First-principles data

r²SCAN on r²SCAN+rVV10 geometries run on amorphous SiOCN containing 11 atomic percent hydrogen (modeled as Si40O40N18C10H14), reaction Si-C + CH3OH → Si-OCH3 + H-C of one molecule with one Si-C bond, attack on one representative Si center with 2 O, 1 N and 1 C neighbors, breaking its 1.88 Å bond to C with 2 H and 2 Si neighbors at 106°, 106° and 129° to that bond (remark: the same calculation in r2SCAN+rVV10 missed its lab check on reaction energies; the glass is a bond-switching model) finished: reaction energy relative to the gas-phase molecule and the pristine glass (negative = exothermic) = 0.70 eV
rev-vdW-DF2 run on HCHO* → CH2* + O* step on the (0001) facet of Ru precovered with 1.3 DMBD per nm², 1.59 nm² cell, dmbd: 2,3-dimethylbutadiene (remark: this method missed its lab check on clean surfaces' barriers; the clean surface's cell may differ in width) finished: coverage-induced shift of the transition-state energy from its clean-surface value, both relative to the gas phase = 0.00 eV